At the r2SCAN shifted to the HSE06 gap with spin–orbit coupling level, RbPbBr2Cl in I4/mcm shows a n(E ⊥ c) at 589 nm of 2.26 and a refractive index along the c axis at 589 nm of 2.16.
According to r²SCAN, Pt9Al2Sb in P4/mmm has an elastic stiffness C11 of 322 GPa, an elastic stiffness C12 of 194 GPa, an elastic stiffness C13 of 189 GPa, an elastic stiffness C33 of 315 GPa, an elastic stiffness C44 of 78.6 GPa and an elastic stiffness C66 of 88.5 GPa.
At the r2SCAN+U level, monoclinic InV2O6 in C2, monoclinic shows a density-of-states mass of conduction electrons of 1.9 m₀, a CB effective density of states at room temperature of 6.6e+19 per cm³, an energy offset of the next same-spin conduction band of 0.30 eV, an energy distance to the bottom of the conduction band of opposite spin of 0.18 eV, a hole effective mass mh* of 8.7 m₀ and a density-of-states mass md* for holes of 12 m₀.
At the r²SCAN level, hexagonal HfTiCSb in P63mc, hexagonal shows an average net Bader charge per Hf atom of 1.68 e, an average net Bader charge per Ti atom of 1.51 e, an average net Bader charge per C atom of -2.18 e and an average net Bader charge per Sb atom of -1.00 e.
At the r²SCAN level, monoclinic Rb3InSi5O12(OH)2 in Cc, monoclinic shows an avg. Bader vol. (Rb) of 26.7 Å^3, an avg. Bader vol. (In) of 11.4 Å^3, an avg. Bader vol. (H) of 1.9 Å^3, an avg. Bader vol. (Si) of 2.8 Å^3 and an avg. Bader vol. (O) of 17.3 Å^3.
At the r2SCAN+rVV10 level, triclinic C13H9NO4 in P-1, triclinic shows an electron effective mass at 26° from [101] of 17 m₀ and an electron effective mass at 11° from [11−1] of 26 m₀.
According to r²SCAN, orthorhombic Ag5AuZn2 in Pbam, orthorhombic has an avg. Bader vol. (Ag) of 17.0 Å^3, an avg. Bader vol. (Au) of 20.3 Å^3 and an avg. Bader vol. (Zn) of 13.3 Å^3.
At the r²SCAN level, tetragonal LaPd4Sb2 in P42/mnm, tetragonal shows a PDOS(EF) of lanthanum 5d orbitals per eV per atom of La of 0.54, a PDOS(EF) of lanthanum 4f orbitals per eV per atom of La of 0.096, a PDOS(EF) of palladium 4d orbitals per eV per atom of Pd of 0.38, a PDOS(EF) of antimony 5s orbitals per eV per atom of Sb of 0.035 and a PDOS(EF) of antimony 5p orbitals per eV per atom of Sb of 0.55.
According to r²SCAN, triclinic Zn4NiSe5 in P1, triclinic has a me* (18° from a*) of 1.6 m₀, a conduction-band effective mass at 15° to the b direction of 2.3 m₀ and a me* (⊥ ab) of 28 m₀.
According to r²SCAN, Sc5Se6 in C2/m has a plasma frequency ωp of 3.85 eV, a root-mean-square Fermi velocity of 5.06 ×10⁵ m/s, a ρ0 × λ of 17.6 ×10⁻¹⁶ Ω m², a min. plasma freq. of 3.49 eV, a maximum plasma frequency of 4.30 eV and an electrical resistivity times electron mean free path (ρ·λ) for transport along the best axis of 14.3 ×10⁻¹⁶ Ω m².
At the r²SCAN level, monoclinic Cu3Au2Si in Cm, monoclinic shows an elastic stiffness C46 of 1.2 GPa.
At the r²SCAN level, Heusler Co2TiSn shows an ε2^inter(3 eV) of 19 and an ε2^inter(5 eV) of 9.9.
At the r²SCAN level, tetragonal BaPd2SnS4 in I-42m, tetragonal shows a plasma frequency ωp of 1.73 eV, a root-mean-square Fermi velocity of 3.57 ×10⁵ m/s, a ρ0 × λ of 61.6 ×10⁻¹⁶ Ω m², a min. plasma freq. of 1.23 eV, a maximum plasma frequency of 1.93 eV and an electrical resistivity times electron mean free path (ρ·λ) for transport along the best axis of 51.6 ×10⁻¹⁶ Ω m².
At the r²SCAN level, hexagonal BaGa3 in P63/mmc, hexagonal shows an optical reflectivity R at 450 nm of 56 %, an optical reflectivity R at 550 nm of 56 %, an optical reflectivity R at 633 nm of 54 % and an optical reflectivity R at 650 nm of 55 %.
At the r²SCAN level, hexagonal Sc3AgGa5 in P-62m, hexagonal shows an ε2^inter(3 eV) of 17 and an ε2^inter(5 eV) of 9.3.
At the r²SCAN level, Ir-193 Mossbauer data on tetragonal Ti4IrZn in P4/mmm, tetragonal shows an isomer shift at Ir nuclei with respect to a metallic Ir absorber of 1.40 mm/s.